DFT results

C28H22Ag2Cl2O8 in #2 was studied in r²SCAN+rVV10 shifted to the HSE06 gap, where its refractive index at long wavelengths equals 1.95, its electronic permittivity equals 3.81, its refractive index at 589 nm equals 2.17, its birefringence at long wavelengths equals 0.392, its birefringence at 589 nm equals 0.815 and its onset of direct absorption at 1 per μm equals 2.62 eV.
Within r²SCAN shifted to the HSE06 gap + spin-orbit coupling, LiPb2Br4Cl in #12 is found to have a refractive index at long wavelengths of 2.32, an electronic permittivity of 5.39, a refractive index at 589 nm of 2.47, a birefringence at long wavelengths of 0.057, a birefringence at 589 nm of 0.072 and a Abbe number of 12.
strontium zinc hafnium nitride (SrZnHf2N4) in #63 was studied in r²SCAN shifted to the HSE06 gap, where its refractive index at long wavelengths equals 2.68, its electronic permittivity equals 7.16, its refractive index at 589 nm equals 2.97, its birefringence at long wavelengths equals 0.139, its birefringence at 589 nm equals 0.373 and its onset of direct absorption at 1 per μm equals 2.10 eV.
C9H13N3O in #2 was studied in r²SCAN+rVV10 shifted to the HSE06 gap, where its refractive index at long wavelengths equals 1.73, its electronic permittivity equals 2.99, its refractive index at 589 nm equals 1.77, its birefringence at long wavelengths equals 0.261, its birefringence at 589 nm equals 0.298 and its Abbe number equals 24.
AgPbAsO4 in #2 was studied in r²SCAN shifted to the HSE06 gap, where its refractive index at long wavelengths equals 2.06, its electronic permittivity equals 4.25, its refractive index at 589 nm equals 2.13, its birefringence at long wavelengths equals 0.057, its birefringence at 589 nm equals 0.072 and its Abbe number equals 22.
rubidium potassium manganese fluoride (Rb2KMnF6) in #87 was studied in r²SCAN+U shifted to the HSE06 gap, where its refractive index at long wavelengths equals 1.46, its electronic permittivity equals 2.12, its refractive index at 589 nm equals 1.47, its birefringence at long wavelengths equals 0.043, its birefringence at 589 nm equals 0.046 and its Abbe number equals 73.
magnesium cobalt fluoride (MgCoF6) in #148 was studied in r²SCAN+U shifted to the HSE06 gap, where its refractive index at long wavelengths equals 1.70, its electronic permittivity equals 2.89, its refractive index at 589 nm equals 1.75, its birefringence at long wavelengths equals 0.005, its birefringence at 589 nm equals 0.006 and its Abbe number equals 18.
Within r²SCAN shifted to the HSE06 gap, potassium lead uranium oxide (K2PbUO6) in #225 is found to have a refractive index at long wavelengths of 2.16, an electronic permittivity of 4.66, a refractive index at 589 nm of 2.27, a Abbe number of 12, an onset of direct absorption at 1 per μm of 3.19 eV and a calculated onset above band gap of 0.07 eV.
Within r²SCAN+rVV10 shifted to the HSE06 gap, potassium praseodymium erbium telluride (K3Pr2ErTe6) in #12 is found to have a refractive index at long wavelengths of 2.50, an electronic permittivity of 6.27, a refractive index at 589 nm of 2.84, a birefringence at long wavelengths of 0.185, a birefringence at 589 nm of 0.347 and an onset of direct absorption at 1 per μm of 2.69 eV.
K3LiCe2S6 in C2/m was studied in r²SCAN+rVV10 shifted to the HSE06 gap, where its refractive index at long wavelengths equals 2.27, its electronic permittivity equals 5.15, its refractive index at 589 nm equals 2.52, its birefringence at long wavelengths equals 0.195, its birefringence at 589 nm equals 0.338 and its onset of direct absorption at 1 per μm equals 2.62 eV.
rubidium thallium iodide (RbTlI2) in #123 was studied in r²SCAN+rVV10 shifted to the HSE06 gap, where its refractive index at long wavelengths equals 2.19, its electronic permittivity equals 4.81, its refractive index at 589 nm equals 2.33, its birefringence at long wavelengths equals 0.006, its birefringence at 589 nm equals 0.015 and its Abbe number equals 11.
Within r²SCAN+rVV10 shifted to the HSE06 gap, silver scandium telluride (AgScTe2) in #160 is found to have a refractive index at long wavelengths of 3.10, an electronic permittivity of 9.59, a refractive index at 589 nm of 4.17, a birefringence at long wavelengths of 0.046, a birefringence at 589 nm of 0.005 and an onset of direct absorption at 1 per μm of 1.82 eV.
copper gallium molybdenum oxide (CuGaMo2O8) in #15 was studied in r²SCAN shifted to the HSE06 gap, where its refractive index at long wavelengths equals 3.06, its electronic permittivity equals 9.35, its refractive index at 589 nm equals 3.48, its birefringence at long wavelengths equals 0.443, its birefringence at 589 nm equals 0.966 and its onset of direct absorption at 1 per μm equals 1.45 eV.
Within r²SCAN+rVV10 shifted to the HSE06 gap, Lu2GeI2 in #166 is found to have a refractive index at long wavelengths of 3.24, an electronic permittivity of 10.5, a refractive index at 589 nm of 2.85, a birefringence at long wavelengths of 0.689, a birefringence at 589 nm of 0.419 and an onset of direct absorption at 1 per μm of 1.13 eV.
Within r²SCAN+rVV10 shifted to the HSE06 gap, C19H12BrN in #2 is found to have a refractive index at long wavelengths of 1.98, an electronic permittivity of 3.92, a refractive index at 589 nm of 2.09, a birefringence at long wavelengths of 0.516, a birefringence at 589 nm of 0.653 and a Abbe number of 10.
Within r²SCAN shifted to the HSE06 gap, ZnAlAsSe in #160 is found to have a refractive index at long wavelengths of 2.65, an electronic permittivity of 7.00, a refractive index at 589 nm of 2.85, a birefringence at long wavelengths of 0.019, a birefringence at 589 nm of 0.028 and an onset of direct absorption at 1 per μm of 2.56 eV.